DFT results

MgGeO3 (space group Pmma) by r2SCAN -> mean Bader basin volume (Mg) 4.9 Å³, mean Bader basin volume (Ge) 7.6 Å³, mean Bader basin volume (O) 14.9 Å³
LaPdIn (space group P-62m) by r2SCAN -> mean Bader basin volume (La) 22.9 Å³, mean Bader basin volume (Pd) 25.2 Å³, mean Bader basin volume (In) 24.6 Å³